Calculated properties

| Compound | Space group | Case | Functional | Remark | Result |
|---|---|---|---|---|---|
| W | Im-3m | step along [001] on the (110) surface, unreconstructed, one layer high, from the vicinal (210) surface with terraces 6.7 Å wide | LDA on rescaled PBEsol geometries | such dipoles came out smaller than the few measured ones | dipole moment per step-edge period μ_step (positive for a work function decrease) 0.276 D |
| diamond cubic Si | Fd-3m | Pt on Si's site | r2SCAN with HSE06 band edges | a charge may not be stable | most positive stable charge state 2 e |
| Ir(111), with a quarter layer of O in fcc hollows (2×2) | - | I atom (in HISi; bonded to Si, and to Ir of the surface) of reacted SiH2I2 (split into HISi (on Ir and O), OH (with O from the slab, with no bond to the surface) and I (on Ir)), coverage 0.98 per nm² | PBEsol ΔSCF on r2SCAN+rVV10 geometries | its lab check passed, but had no case like this; other products may be lower | binding energy Eb of the iodine 3d5/2 level with respect to the Fermi energy after calibration to one experimental line 619.44 eV |
| wurtzite AlN | - | aluminum-site platinum, ground-state configuration in each charge state | DFT (r2SCAN) | not checked against measurements | lowest eigenvalue of the elastic dipole tensor in charge state 0 (positive for lattice expansion) 9.4 eV; intermediate eigenvalue of the elastic dipole tensor in charge state 0 (positive for lattice expansion) 9.4 eV; largest principal value of the elastic dipole tensor in charge state 0 (positive for lattice expansion) 11.8 eV |
| C2H4(ads) → 2 CH2(ads) on NiAl(110) with Al/Ni termination | - | - | harmonic transition-state theory on RPBE//rev-vdW-DF2 | the reactant is unbound in this method, so this means little | log10 of the forward rate constant in s⁻¹ at 200 °C -2.4; log10 of the forward rate constant in s⁻¹ at 300 °C 0.2; log10 of the forward rate constant in s⁻¹ at 400 °C 2.0 |
| orthorhombic Ru2Si | Pnma | silicon monovacancy | RPBE + transition-state theory with r2SCAN vibrations | the same calculation in r2SCAN missed its lab check on diffusion in compounds; its lowest form is Ru vacancy plus Ru on Si's site | log10 Dd ∥ c (defect diffusivity in cm²/s, T = 300 °C) -22.7 |
| 4H-CSi | - | vacancy on the C sublattice, polytype 4H, cubic (k) C site, charge state +2, N_def = 1E20 cm^-3, direction-averaged, carrier scattering of phonons omitted | PBEsol (partly with r2SCAN force constants) + T-matrix and Boltzmann transport | the same calculation in r2SCAN missed its lab check on dopants that give free carriers; the defect's scattering is probably a little low; from a small supercell, whose images affect the defect strongly; a lower structure may have been missed; this charge state may not be the stable one | phonon thermal conductivity degradation (T = 300 K) 60 %; increase in thermal resistivity at 300 K 3.5 m K/kW |
| aqueous cleavage of the Si-N bond of SiCl(OH)2-NHSiH3 (a cluster model of nitride with leftover Cl) by water (helped by H3PO4) | - | microsolvated by 3 extra waters, 1 mol/L etchant, associative route | B3LYP-D4/C-PCM | this method missed its lab check; ωB97M-V's Si-N barriers are far below those from measured etch rates | rise in G at 25 °C evaluated between the same two points as the ωB97M-V barrier 48.1 kJ mol⁻¹ |
| InGaZnO4 (amorphous) | - | O atom (neighbours In at 2.06 Å (which has 4 O), Zn at 2.16 Å (5 O), In at 2.21 Å (6 O), In at 2.24 Å (6 O)), defect-free, melt-quenched sample 8, broadened by 1 eV, energy scale aligned to the experimental peak of ZnO | r2SCAN with half a core hole | not checked against measurements; a learned potential made the glass | σ_peak (O K-edge absorption, 1st of 2 peaks) 1.01 Mb; X-ray absorption cross-section σ at the 2nd of 2 O K-edge peaks 0.99 Mb |
| neutral H atom interacting with a neutral Li atom in vacuum | - | head-on impact, CM-frame energies, lowest electronic state obtained | scalar-relativistic CCSD(T) | not checked against measurements | minimum internuclear distance at a collision energy of 1 eV 0.933 Å; minimum internuclear distance at a collision energy of 3 eV 0.832 Å; minimum internuclear distance at a collision energy of 10 eV 0.633 Å; minimum internuclear distance at a collision energy of 100 eV 0.1926 Å; minimum internuclear distance at a collision energy of 300 eV 0.0944 Å |
| In-Ga-Zn oxide (amorphous, 1:3:6 metal atomic ratio) | - | O atom (bonded to 1 Ga and 3 Zn at 1.90 to 2.09 Å), pristine structure from quench run 3 | r2SCAN with semicore states | such values missed their lab check; a learned potential made the glass | electric quadrupole coupling constant C_Q of the O-17 nucleus 3.13 MHz |
| fragmentation of a free RhH molecule into the Rh⁻ anion and atomic hydrogen upon electron capture | - | - | r2SCAN-D4//ωB97X-D3(BJ) | not checked against measurements; an atom's spin-orbit lowering may be too small | 0 K thermochemical threshold energy 1.94 eV |